- Hf3IrAl3Ge2 (P-62m): r2SCAN meta-GGA position of the reflectivity dip 460 nm, R_min at the reflectivity dip 44 %
- FeGeO₆Sr₂ (Fm-3m): r2SCAN+U position of the reflectivity dip 660 nm, R_min at the reflectivity dip 6 %
- intermetallic BaPdAu₂ (R-3m): r2SCAN meta-GGA position of the reflectivity dip 720 nm, R_min at the reflectivity dip 44 %
- indium tungsten oxide InW₃O₉ (P6mm): r2SCAN+U position of the reflectivity dip 690 nm, R_min at the reflectivity dip 8 %
- intermetallic Y₂PdGa₆ (Fm-3m): r2SCAN meta-GGA position of the reflectivity dip 430 nm, R_min at the reflectivity dip 54 %
- strontium thallium silicide Sr₂TlSi₂ (Cmmm): r2SCAN meta-GGA position of the reflectivity dip 570 nm, R_min at the reflectivity dip 33 %
- Ca3La2Ir2 (C2/m): r2SCAN meta-GGA position of the reflectivity dip 460 nm, R_min at the reflectivity dip 41 %
- intermetallic Ca₃NiSn₄ (Pmmn): r2SCAN meta-GGA position of the reflectivity dip 610 nm, R_min at the reflectivity dip 47 %
- YbAg2 (Imma): r2SCAN meta-GGA position of the reflectivity dip 700 nm, R_min at the reflectivity dip 66 %
- intermetallic LaPt₄Sn (F-43m): r2SCAN meta-GGA position of the reflectivity dip 670 nm, R_min at the reflectivity dip 50 %
- intermetallic HfZrPt₆ (P4/mmm): r2SCAN meta-GGA position of the reflectivity dip 540 nm, R_min at the reflectivity dip 54 %
- HfTcSn (I4/mmm): r2SCAN meta-GGA position of the reflectivity dip 450 nm, R_min at the reflectivity dip 47 %